First-principles data

compound & symmetry & case & functional & remark & result \\
\hline
HfZrMoIr & F-43m & (110) surface, 9.2 Å film & TASK & - & density of states within about 0.2 eV of the Fermi level 0.947 states/eV per atom \\
Ca$_{5}$ZnPb$_{3}$ & P6$_{3}$/mcm & (11$\bar{2}$0)-oriented surface, 9.4 Å thick layer & HSE & - & density of states within about 0.2 eV of the Fermi level 0.527 states/eV per atom \\
TaWCo$_{4}$ & P6$_{3}$mc & (10$\bar{1}$0)-oriented surface, 12.1 Å thick layer & HSE & - & density of states within about 0.2 eV of the Fermi level 0.660 states/eV per atom \\
Ca$_{3}$Ag$_{2}$Zn & P4/mmm & (101)-oriented surface, 10.3 Å thick layer & r2SCAN+SOC & - & density of states within about 0.2 eV of the Fermi level 0.665 states/eV per atom \\
Ti$_{3}$Ge & Cmcm & - & r2SCAN+SOC & - & density of states within about 0.2 eV of the Fermi level 0.747 states/eV per atom \\
HfPdAu2 & Pmmn & (001) surface, 5.0 Å film & MS0 & - & density of states within about 0.2 eV of the Fermi level 0.490 states/eV per atom \\
NiAgAl$_{2}$ & P4/mmm & (110)-oriented surface, 8.2 Å thick layer & HSE & doubtful & density of states within about 0.2 eV of the Fermi level 0.336 states/eV per atom \\
CaZnIn & P$\bar{6}$2m & (10$\bar{1}$0)-oriented surface, 18.8 Å thick layer & GGA-PBEsol & - & density of states within about 0.2 eV of the Fermi level 0.569 states/eV per atom \\
ZrTaCSn & P$\bar{3}$m1 & (11$\bar{2}$0)-oriented surface, 8.2 Å thick layer & HSE & - & density of states within about 0.2 eV of the Fermi level 0.348 states/eV per atom \\
YGeBi & Cmcm & (001)-oriented surface, 12.4 Å thick layer & GGA-PBEsol & - & density of states within about 0.2 eV of the Fermi level 0.530 states/eV per atom \\
TiCo2Ge & Fm-3m & (110) surface, 4.1 Å film & GGA-PBEsol & - & density of states within about 0.2 eV of the Fermi level 0.856 states/eV per atom; largest spin moment on one atom 0.000 μB \\
SrRuP & P4/nmm & (100)-oriented surface, 6.0 Å thick layer & r²SCAN & - & density of states within about 0.2 eV of the Fermi level 0.758 states/eV per atom \\
ordered Ba$_{0.5}$Sr$_{0.5}$CuSi & P$\bar{3}$m1 & (11$\bar{2}$0)-oriented surface, 6.1 Å thick layer & SG4 & - & density of states within about 0.2 eV of the Fermi level 0.680 states/eV per atom \\
Sc2NiAl4Si2 & I4/mmm & (001) surface, 9.3 Å film & GGA-PBEsol & - & density of states within about 0.2 eV of the Fermi level 0.642 states/eV per atom \\
Ag$_{2}$In & - & thin film exposing the (101) face, around 8 Å thick, {610} surface in the parent cubic setting, substitutional Bi on the outermost In sites & BEEF-vdW & - & density of states within about 0.2 eV of the Fermi level 0.375 states/eV per atom \\
Sc$_{2}$CoAl$_{4}$Ge$_{2}$ & I4/mmm & (100)-oriented surface, 6.0 Å thick layer & DFT-LDA & - & density of states within about 0.2 eV of the Fermi level 0.578 states/eV per atom \\
AuAl & P4/nmm & (101) surface, 8.8 Å film & r2SCAN+SOC & - & density of states within about 0.2 eV of the Fermi level 0.361 states/eV per atom \\
Hf$_{2}$Mo$_{3}$Ge$_{4}$ & P2$_{1}$/c & (100)-oriented surface, 12.8 Å thick layer & HISS & - & density of states within about 0.2 eV of the Fermi level 0.391 states/eV per atom \\
TiPtAu & P4/nmm & (001) surface, 8.5 Å film & HSE & - & density of states within about 0.2 eV of the Fermi level 0.771 states/eV per atom \\
HfAuN & - & thin film exposing the (010) face, roughly 10 angstroms thick, using the ordered phase's crystallographic axes, outermost gold atoms replaced by mercury & HISS & - & density of states within about 0.2 eV of the Fermi level 0.147 states/eV per atom \\
Ti$_{2}$Ta$_{5}$ & I4/mmm & - & BEEF-vdW & - & density of states within about 0.2 eV of the Fermi level 1.703 states/eV per atom \\
Sc$_{5}$Ir$_{4}$Pd & P4/mmm & (110)-oriented surface, 6.7 Å thick layer & BEEF-vdW & - & density of states within about 0.2 eV of the Fermi level 0.600 states/eV per atom \\
YIr2B2 & Fddd & - & HSE & - & density of states within about 0.2 eV of the Fermi level 0.331 states/eV per atom \\
Ba$_{2}$AgCu & R3m & (11$\bar{2}$0)-oriented surface, 4.6 Å thick layer & r²SCAN & - & density of states within about 0.2 eV of the Fermi level 0.559 states/eV per atom \\
PuCoC$_{2}$ & Amm2 & (010)-oriented surface, 4.5 Å thick layer & rVV10 & - & density of states within about 0.2 eV of the Fermi level 1.430 states/eV per atom; spin polarisation near the Fermi level 92.86 %; largest spin moment on one atom 4.681 μB \\
Hf7Zr3 & Immm & (100) surface, 9.6 Å film & r²SCAN & - & density of states within about 0.2 eV of the Fermi level 1.172 states/eV per atom \\
RhNi4 & I4/m & (110) surface, 7.9 Å film & HSE & doubtful: the cells may be in different spin or electronic states, so their differences needn't come from the stated change & density of states within about 0.2 eV of the Fermi level 0.240 states/eV per atom; spin polarisation near the Fermi level 0.87 %; largest spin moment on one atom 1.108 μB \\
MoRu$_{7}$ & P$\bar{6}$m2 & (11$\bar{2}$0)-oriented surface, 4.1 Å thick layer & GGA-PBEsol & - & density of states within about 0.2 eV of the Fermi level 1.210 states/eV per atom \\
IrRh$_{2}$Co$_{4}$ & C2/m & (100)-oriented surface, 12.7 Å thick layer & DFT-LDA & - & density of states within about 0.2 eV of the Fermi level 1.636 states/eV per atom; spin polarisation near the Fermi level -13.02 %; largest spin moment on one atom 1.758 μB \\
V3Cu & Cmmm & (010) surface, 9.7 Å film & GGA-PBEsol & - & density of states within about 0.2 eV of the Fermi level 1.094 states/eV per atom \\
PuRu & Pm$\bar{3}$m & - & GGA-PBEsol & doubtful & density of states within about 0.2 eV of the Fermi level 2.462 states/eV per atom; mean Fermi velocity 1.650 10⁵ m/s; spin polarisation near the Fermi level 79.66 %; largest spin moment on one atom 4.729 μB \\
Ga$_{4}$Mn$_{2}$Y & I4/mmm, tetragonal & (101)-oriented surface, 8.0 Å film & r2SCAN+rVV10 & - & density of states within about 0.2 eV of the Fermi level 0.529 states/eV per atom; spin polarisation near the Fermi level -30.23 %; largest spin moment on one atom 4.154 μB \\